First-principles data

GGA-PBEsol gives cubic NbVW2 [F-43m, No. 216] a wavenumber of the lowest-lying optical phonon at the Brillouin zone centre (negative if imaginary) of 179.3 cm-1 and a 300 K electron mean free path of 11.32 nm.